DFT results

Formula  Space group  Case  Functional  Remark  Result
cubic diamond (carbon)  -  I substitutional, N_defect = 1e20 cm^-3, charge state +1, free-carrier scattering omitted  HSE06 (partly with r2SCAN force constants) + T-matrix and Boltzmann transport  the same calculation in r2SCAN missed its lab check on dopants that give free carriers; from a small supercell, whose images affect the defect strongly; the force constants are rough  mean phonon-defect scattering rate (4 THz) 18 ns⁻¹; mean phonon-defect scattering rate (6 THz) 1100 ns⁻¹; mean phonon-defect scattering rate (8 THz) 230 ns⁻¹; mean phonon-defect scattering rate (12 THz) 130 ns⁻¹; mean phonon-defect scattering rate (16 THz) 160 ns⁻¹; mean phonon-defect scattering rate (24 THz) 160 ns⁻¹
free-standing 2H-WS₂ monolayer with an Si interstitial inside the layer  -  -  r2SCAN+rVV10+SOC  the same atoms are lower as another defect; such values missed their lab check  transition level above valence band (+1/0) 0.09 eV; transition level below conduction band (+1/0) 1.62 eV; transition level relative to the vacuum level (+1/0) -5.63 eV; transition level above valence band (0/-1) 1.79 eV; transition level below conduction band (0/-1) -0.08 eV; transition level relative to the vacuum level (0/-1) -3.94 eV
ligand-exchange pathway from NbCl₅ + AlH₃ to NbHCl₄ + AlH₂Cl in the gas phase  -  -  transition-state theory with Eckart tunneling on ωB97M-V//ωB97X-D3(BJ)  not checked against measurements; in ωB97M-V at 300 °C it's limited by collisions, so only an upper bound; overstated, as the saddle lies below the reactants  log10 of the reaction probability per collision (100 °C, high-pressure limit) 0.0; log10 of the reaction probability per collision (200 °C, high-pressure limit) 0.0; log10 of the reaction probability per collision (300 °C, high-pressure limit) 0.0; log10 of the reaction probability per collision (400 °C, high-pressure limit) 0.0
monoclinic HfO₂(001) (aminated, bridging NH₂: 3.8 nm⁻², bridging OH: 3.8 nm⁻²)  -  butanethiol adsorbed, lateral cell area 1.06 nm², under 10 Pa of gas  transition-state theory on optB88-vdW//r2SCAN+rVV10  not checked against measurements; the slab has a lower form  log10 of the equilibrium fractional coverage by the intact molecule, ignoring reactions (250 °C) -6.0
Si(001)-(2×1):H surface, apart from the reacting sites  -  reaction C2H4(g) → C2H4* (addition to dangling bonds; one C atom bonds to each site) at the two atoms of one dimer (bare Ge and bare Ge), A = 2.36 nm² per surface cell  transition-state theory on r2SCAN+rVV10  this method missed its lab check on barriers  log10 of the rate of crossing the barrier in s⁻¹ (from the gas at 1 Torr, per free site, 400 °C) 4.2; log10 of the rate of crossing the barrier in s⁻¹ (from the gas at 1 Torr, per free site, 600 °C) 3.7; log10 of the rate of crossing the barrier in s⁻¹ (from the gas at 1 Torr, per free site, 800 °C) 3.4; log10 of the rate of crossing the barrier in s⁻¹ (from the gas at 1 Torr, per free site, 1000 °C) 3.3; log10 of the rate constant of crossing the barrier in s⁻¹ (from the adsorbed state, 400 °C) 10.1; log10 of the rate constant of crossing the barrier in s⁻¹ (from the adsorbed state, 600 °C) 10.6
AlAs (aluminium arsenide)  -  Fe interstitial  DFT-HSE06  a lower state may be missing; this method missed its lab check on levels  zero phonon line (electron capture at charge +2) 1.72 eV; relaxation energy (electron capture at charge +2) 0.31 eV; emission peak if radiative (electron capture at charge +2) 1.42 eV; emission width at 300 K (electron capture at charge +2) 0.31 eV
loss of one O atom from adsorbed HCOO to the Ir(211) surface, leaving HCO* and O*  -  -  optB88-vdW//rev-vdW-DF2  the same calculation in rev-vdW-DF2 missed its lab check  activation barrier from the adsorbed reactant 1.37 eV
Al(CH₂CHCH₂)Cl₂* dissociation to Al(CH₂CHCH₂)Cl* + Cl* on the IrAl(110) surface exposing both Al and Ir  -  -  rev-vdW-DF2  this method puts whole depositions too far uphill  reaction energy (each species adsorbed separately) 0.07 eV
the gas-phase dissociative ionization e⁻ + PEt → P⁺ + C2H5 + 2 e⁻  -  -  PBE0-D3(BJ)//ωB97X-D3(BJ)  not checked against measurements  thermochemical threshold energy at 0 K 13.17 eV
tetragonal LaAuSb₂  P4/nmm  cell and coordinates from the r²SCAN meta-GGA  LAK + Boltzmann transport with a constant relaxation time  the same calculation in r2SCAN missed its lab check on Hall coefficients for a constant mean free path; without dispersion, so weakly bound layers or chains may lie too far apart; the mean Hall coefficient's sign depends on the scattering that is assumed; so anisotropic that a polycrystal's value can lie far from the mean  ordinary weak-field Hall coefficient at 295 K (negative if electron-like) (field along a) -11.9 ×10⁻¹⁰ m³/C; ordinary weak-field Hall coefficient at 295 K (negative if electron-like) (field along c) 0.938 ×10⁻¹⁰ m³/C; ordinary weak-field Hall coefficient at 295 K (negative if electron-like) (averaged over directions) -7.64 ×10⁻¹⁰ m³/C
NH adlayer on the Sc/Si-terminated ScSi(010) surface (c < a < b)  -  in-plane cell area 1.16 nm²  rev-vdW-DF2  the surface itself rearranges; lies above a mixture of thinner and denser layers in rev-vdW-DF2  work function (5.2 per nm²) 2.97 eV; mean Bader charge per adsorbate (5.2 per nm²) -1.33 e
bare W(110)  -  HfCl4 adsorbed on a full inhibitor layer of methanethiol (bound by MeSH → CH3S* + ½ H2; 8.1 per nm²), 1.48 nm² cell  r2SCAN+rVV10  not checked against measurements  molecular adsorption energy (negative if bound) -0.46 eV